Calculated properties

When a Si dangling bond (backed by two O and one Si) (charge +1; at the interface; nearest its centre are Si at 0.0 Å, O at 1.6 Å and O at 1.6 Å) in a stack of structural model 2 of SiO2 on (001)-oriented Si is calculated with PBEsol on HSE06 geometries (remark: atoms' shifts narrowly missed their lab check; one small model of the interface; the defect has rebonded away from its first site), the defect-induced initial-state Si 2p binding-energy shift for one atom 4.0 Å from the defect center (higher-valued of 2 site types at that distance) is 0.31 eV, the defect-induced initial-state ΔE_B(O 1s) for one atom at a distance of 4.0 Å from the defect center is 0.23 eV, the change in O 1s binding energy on introducing the defect (initial-state model, single atom, lower in value of 2 kinds of site 4.1 Å from the defect centre) is 0.18 eV, the defect-induced initial-state O 1s binding-energy shift for one atom 4.1 Å from the defect center (higher-valued of 2 site types at that distance) is 0.34 eV and the defect-induced initial-state ΔE_B(Si 2p) for one atom at a distance of 4.1 Å from the defect center is 0.24 eV.